Calculated properties

Calculations on a C atom (in C12H29N3Ta; bonded to 3 H and C; one of 7 alike) of the adsorbed product of the step O-H* + Ta(NtBu)(NEt2)3 → O-Ta(NtBu)(NEt2)2* + HNEt2 on amorphous HfO$_2$ surface at a coverage of 6.7 OH per nm² (θ = 0.84 nm⁻²) with HSE06 ΔSCF on r2SCAN+rVV10 geometries (remark: its lab check passed, but had no case like this; one small patch, and a learned potential made the glass; the product may have lower forms) yield a BE(C 1s) relative to E$_{vac}$ of the surface prior to adsorption (single-line experimental calibration) of 289.05 eV.
With HSE06 ΔSCF on r2SCAN+rVV10 geometries, we obtain for a C atom (in a molecule with no bond to the surface; bonded to 2 H and 2 C) of intact adsorbed Si(nPr)(OMe)3 on α-cristobalite SiO$_2$(101) slab terminated by 2.4 Me3SiO and 2.4 OH groups per nm² of surface (θ = 0.61 nm⁻²) (remark: its lab check passed, but had no case like this; one of several forms of this termination) a BE(C 1s) relative to E$_{vac}$ of the surface prior to adsorption (single-line experimental calibration) of 290.25 eV.
Calculations on a C atom (bonded to 3 H and S) of intact adsorbed MeSH on surface-hydroxylated anatase TiO$_2$(001) (4.7 OH_t/nm²) (θ = 0.78 nm⁻²) with r2SCAN ΔSCF on r2SCAN+rVV10 geometries (remark: its lab check passed, but had no case like this; the real surface's full reconstruction is left out) yield a BE(C 1s) relative to E$_{vac}$ of the surface prior to adsorption (single-line experimental calibration) of 290.82 eV.